rev-vdW-DF2 gives breakdown of Ru(PF2)2(PF3)2 already adsorbed on ruthenium (0001) into Ru(PF2)(PF3)2* and PF2* a transition-state Ru–P bond length for the bond being broken of 3.36 Å, a magnitude of the TS imaginary frequency with the slab atoms held fixed of 26 cm-1, a net Bader charge on the adsorbate in the activated complex of -0.35 e and an E_ZPE(TS) − E_ZPE(IS) of 0.00 eV.